Formula; Symmetry; Case; Functional; Density of states N(E) averaged over approximately EF ± 0.2 eV [states/eV per atom]; Electron spin polarization in an energy window around EF [%]; Largest atomic spin magnetic moment [μB]; Strain energy [meV atom⁻¹]; σ (uniaxial, tension positive) [GPa]
Co2Rh2Y4BC; I4/mmm, tetragonal; -1% uniaxial strain parallel to [001]; DFT (PBEsol); 0.803; -6.02; 0.174; 1.723; -2.931